Formula; Functional; Unit-cell edge length a [Å]; measured
rock-salt rubidium hydride; HSE06; 6.009; a = 6.037 Å (rock salt, X-ray diffraction)